First-principles data

chlorinated m-HfO2(-111) (2.3 terminal Cl/nm², 6.9 bridging Cl/nm²), aniline adsorbed, 1.31 nm² cell; ωB97M-V//r2SCAN+rVV10 (remark: not checked against measurements; includes the strain of a crowded layer); energy of molecular adsorption, with negative values meaning bound -0.73 eV
bare W(110), tetrakis(dimethylamido)hafnium adsorbed on a full inhibitor layer of FC6H4NH2 (bound by FC6H4NH2 → C6H5NF* + ½ H2; 2.7 per nm²), 1.48 nm² cell; rev-vdW-DF2//r2SCAN+rVV10 (remark: not checked against measurements); energy of molecular adsorption, with negative values meaning bound -0.85 eV
bare TiN(100) slab, RuO4 adsorbed on a full inhibitor layer of diethyl sulfide (bound by Et2S → C2H5S* + C2H5*; 2.2 per nm²), 1.78 nm² cell; rev-vdW-DF2//r2SCAN+rVV10 (remark: not checked against measurements; its electronic state is in doubt); energy of molecular adsorption, with negative values meaning bound -4.50 eV